We ran RPBE on Mo diffusion in bulk Ir (remark: the same calculation in r2SCAN missed its lab check) and found that its E<sub>m</sub> of the substitutional Mo–Ir vacancy pair is 2.86 eV.